Calculated properties

With rev-vdW-DF2, we obtain for the band of the Si-O stretch of OH bonded to Si (mixed with the bend of OH bonded to Si; motion of the slab's own bonds; 4 modes per cell) at the reacting site before the step O-H* + GaMe3 → O-GaMe2* + CH4 on Q³ α-cristobalite SiO2(101) surface (4.9 SiOH nm⁻²) (cell area 1.6 nm²) (remark: not checked against measurements) a per-cell infrared absorption intensity for light polarized normal to the surface of 320 km/mol. Calculations on the GeH(SiH3)2-H + CH3CO3H reaction in water (Ge-H bond oxidation, SiGe cluster model) (concerted oxidation with 3 additional explicit waters, etchant concentration 1 mol L⁻¹) with ωB97M-V/C-PCM//B3LYP-D4 (remark: this method missed its lab check; B3LYP-D4 and ωB97M-V disagree, so the saddle may be misplaced; probably too high, as this functional overestimates saddles with a long O-O bond; ωB97M-V's barriers for Ge and SiGe are far above those from measured etch rates) yield a Δ‡G at 25 °C (greatest increase from the reactants or any preceding local minimum) of 142.0 kJ/mol and a log10 of the per-bond transition state theory rate in s⁻¹ at 25 °C in 1 M etchant of -12.1.